Computed values

Cr-Pd-Au compound CrPd$_{14}$Au in P4/mmm | r2SCAN meta-GGA | resistivity × MFP, worst axis: 9.03 ×10⁻¹⁶ Ω m² | degree of spin polarization of the current: 3 %
Ca-Mg-In compound Ca$_2$MgIn$_6$ in P6/mmm | r2SCAN meta-GGA | interband ε$_2$ at 0.5 eV: 106 | interband ε$_2$ at 0.75 eV: 74 | interband ε$_2$ at 1 eV: 41 | interband ε$_2$ at 1.25 eV: 31 | interband ε$_2$ at 1.5 eV: 26 | interband ε$_2$ at 2 eV: 21
Sr$_2$Sb$_2$O$_2$Se$_3$ in C2/m | r2SCAN meta-GGA | bulk-to-shear modulus ratio: 1.97 | longitudinal wave speed c$_L$: 3.65 km s⁻¹ | transverse acoustic velocity: 2.01 km s⁻¹ | Debye sound velocity v$_D$: 2.24 km s⁻¹ | Debye characteristic temperature: 231 K | minimum lattice thermal conductivity: 0.51 W/m-K
Ir-Cu-Al compound Ir$_2$CuAl$_8$ in Immm | r2SCAN meta-GGA | ω$_p$: 3.31 eV | root mean square (RMS) electron velocity on the Fermi surface: 5.92 ×10⁵ m/s | ρ$_0$ × λ: 28.7 ×10⁻¹⁶ Ω m² | minimum plasma frequency: 2.55 eV | ħω_p (max): 4.43 eV | resistivity × MFP along the best axis: 17.0 ×10⁻¹⁶ Ω m²
RbPN$_2$ in C2/c | r2SCAN meta-GGA | bandgap (r2SCAN, SOC not included): 3.88 eV
CsBaPuBr$_6$ (cesium barium plutonium bromide) in P-31c | r2SCAN+U | electric field gradient (EFG) V$_{zz}$ at cesium nuclei: 0.47 ×10²¹ V/m² | asymmetry parameter of the electric field gradient at Cs: 0.79 | magnitude of the Cs quadrupole coupling constant: 0.039 MHz | highest ν$_{NQR}$(Cs): 0.008 MHz | electric field gradient (EFG) V$_{zz}$ at barium nuclei: 4.12 ×10²¹ V/m² | asymmetry parameter of the electric field gradient at Ba: 0.16
Na10YbSn12 in I-43m | r2SCAN shifted to the HSE06 gap | n$_∞$: 3.57 | electronic part of the relative permittivity (ε$_{el}$): 12.7 | n(589 nm): 4.33 | photon energy at which the direct absorption coefficient reaches 1 μm⁻¹: 1.13 eV | calculated absorption onset energy minus bandgap: 0.07 eV | photon energy at which the direct absorption coefficient reaches 10 μm⁻¹: 1.80 eV
RbCmTe$_4$ in P4/nbm | r2SCAN+rVV10 | splitting between the top valence band and the next same-spin band: 0.56 eV
BeTe in R-3m | r2SCAN shifted to the HSE06 gap + SOC | ordinary refractive index at 589 nm: 2.75 | RI at 589 nm (along c): 2.68; vs measured: BeTe (F-43m): refractive index = 2.65 (at 589 nm)
C3H5NS2 in P-1 | r2SCAN meta-GGA | bandgap (r2SCAN, SOC not included): 3.06 eV
Na$_2$USnCl$_8$ (sodium uranium tin chloride) in P2/m, 119Sn Mössbauer resonance | r2SCAN meta-GGA | δ$_{IS}$ (Sn, rel. to CaSnO$_3$ or SnO$_2$): 4.31 mm/s | QS(Sn): 1.37 mm/s | electric field gradient (EFG) V$_{zz}$ at tin nuclei: -16.4 ×10²¹ V/m² | asymmetry parameter of the electric field gradient at Sn: 0.20
KCa$_2$TcN$_4$ (potassium calcium technetium nitride) in Pmn2$_1$ | r2SCAN meta-GGA | E$_{hull}$: 0.0 meV per atom | cohesive energy (E$_{coh}$): 4.60 eV atom⁻¹ | ρ: 3.29 g/cc
Rh-Ga-Al compound Rh$_5$GaAl$_2$ in Pbam | r2SCAN meta-GGA | magnitude of the Al quadrupole coupling constant: 4.51 MHz | highest ν$_{NQR}$(Al): 1.35 MHz
Sc-Ti-Ga compound ScTiGa in P4/nmm | r2SCAN meta-GGA (remark: metallic, and in good metals electrons carry most of the heat) | bulk-to-shear modulus ratio: 1.99 | longitudinal wave speed c$_L$: 5.67 km s⁻¹ | transverse acoustic velocity: 3.11 km s⁻¹ | Debye sound velocity v$_D$: 3.47 km s⁻¹ | Debye characteristic temperature: 386 K | minimum lattice thermal conductivity: 0.93 W/m-K
Y5Ga2Sn2 in Cmce | r2SCAN meta-GGA | hyperbolic bandwidth: 0.00 eV | mean interband ε″ (800–2500 nm): 34
Co$_3$Fe$_4$(PO$_4$)$_6$ in P-1 | HSE06 hybrid DFT | calculated smallest valence-to-conduction band separation at the same k-point: 2.75 eV
YInSn$_2$Cl$_8$ (yttrium indium tin chloride) in P-1 | r2SCAN+rVV10 | E$_{hull}$: 62 meV per atom | cohesive energy (E$_{coh}$): 3.67 eV atom⁻¹ | ρ: 3.39 g/cc | DFT+SOC formation energy: -1.625 eV atom⁻¹
Ag2Au4Al in Cmmm | r2SCAN meta-GGA | calculated energy band gap: 0.0 eV
Zr-Pd-Pt compound ZrPdPt in Cmcm | r2SCAN meta-GGA | average Bader charge of Zr: 1.86 e | average Bader charge of Pd: -0.48 e | average Bader charge of Pt: -1.38 e
Sr-Zn-Ga-Sn compound Sr$_2$Zn$_4$GaSn$_3$ in P-4m2 | r2SCAN meta-GGA | mean interband ε″ (800–2500 nm): 17
TaIrAl2 in P4/mmm | r2SCAN meta-GGA | abs. cross section per particle volume (small sphere in water, 400–700 nm): 13 μm²/μm³ | abs. cross section per particle volume (small sphere in water, 700–1350 nm): 4.9 μm²/μm³
Mo-Ni-Pt compound MoNi$_2$Pt$_2$ in C2/m | r2SCAN meta-GGA | unscreened intraband plasma energy: 3.77 eV | unscreened plasma energy (minimum over polarisation directions): 3.19 eV | plasmonic quality factor −ε$_1$/ε$_2$ at 633 nm: 0.05 | solar absorptance of an opaque sample: 32 % | visible transmittance T$_{vis}$ at a film thickness of 10 nm: 8 % | hyperbolic bandwidth: 0.00 eV
NiCu7 in Fm-3m | r2SCAN meta-GGA | electric field gradient (EFG) V$_{zz}$ at nickel nuclei: 0.00 ×10²¹ V/m²
C$_{19}$H$_{14}$Cl$_2$N$_2$O in P-1 | r2SCAN+rVV10 | enthalpy of formation: -0.1 eV atom⁻¹